Hf$_3$PN [Cmcm] / r²SCAN / elastic stiffness C11: 353 GPa / elastic stiffness C12: 121 GPa / elastic stiffness C13: 117 GPa / elastic stiffness C22: 286 GPa / elastic stiffness C23: 128 GPa / elastic stiffness C33: 392 GPa